Computed values

free-standing fluorite (Fm-3m) CeO2(110) slab with 8 cation layers, 6 H2O(ads) per side per cell, cell area 42 Å²; r²SCAN on r²SCAN+rVV10 geometries (remark: not checked against measurements); energy relative to the bulk cubic (fluorite, Fm-3m) phase and free H2O at 0 K -244.8 meV per cation